Calculated properties

Task: estimate the r²SCAN result for the (0 0 1) face of ZnPdSc (Cmcm).
Answer: WF 3.97 eV